CH3F adsorbed on bare Si(100), with buckled dimers (p(2×2)), coverage 0.85 per nm², intact; r2SCAN+rVV10; deformation energy of the surface 0.08 eV; energy cost of distorting the adsorbate from its free geometry to its adsorbed geometry 0.07 eV; adsorbate-surface interaction energy E_int at the adsorbed geometry -0.65 eV; non-local dispersion part of the adsorption energy -0.16 eV; zero-point energy change upon adsorption (ΔZPE) 0.03 eV; highest harmonic vibrational frequency of the adsorbate 3202 1/cm
iPrOH adsorbed on dried amorphous SiO2, with strained, exposed Si and 1.4 free OH per nm², coverage 0.69 per nm², intact; r2SCAN+rVV10 (remark: one small patch, and a learned potential made the glass; the surface is metastable, as it has a lower form; at best metastable, as a reacted form is lower in r2SCAN+rVV10); deformation energy of the surface 0.85 eV; energy cost of distorting the adsorbate from its free geometry to its adsorbed geometry 0.14 eV; adsorbate-surface interaction energy E_int at the adsorbed geometry -2.49 eV; non-local dispersion part of the adsorption energy -0.25 eV
Zr(NEt2)4 adsorbed on hydroxylated α-Al2O3(0001), with 15.3 bridging OH per nm², coverage 0.73 per nm², intact; r2SCAN+rVV10; deformation energy of the surface 0.02 eV; energy cost of distorting the adsorbate from its free geometry to its adsorbed geometry 0.19 eV; adsorbate-surface interaction energy E_int at the adsorbed geometry -1.37 eV; non-local dispersion part of the adsorption energy -0.93 eV
BMe3 adsorbed on amorphous HfO2 with 6.7 OH per nm², coverage 0.84 per nm², intact; r2SCAN+rVV10 (remark: one small patch, and a learned potential made the glass); deformation energy of the surface 0.26 eV; energy cost of distorting the adsorbate from its free geometry to its adsorbed geometry 0.86 eV; adsorbate-surface interaction energy E_int at the adsorbed geometry -1.94 eV; non-local dispersion part of the adsorption energy -0.33 eV
HfBr4 adsorbate on NH2/NH-terminated β-Si3N4(0001) (6.0 NH2 nm⁻², 6.0 NH nm⁻²), coverage 0.67 per nm², intact; r2SCAN+rVV10; deformation energy of the surface 0.80 eV; energy cost of distorting the adsorbate from its free geometry to its adsorbed geometry 1.72 eV; adsorbate-surface interaction energy E_int at the adsorbed geometry -3.81 eV; non-local dispersion part of the adsorption energy -0.50 eV; zero-point energy change upon adsorption (ΔZPE) 0.01 eV; highest harmonic vibrational frequency of the adsorbate 250 1/cm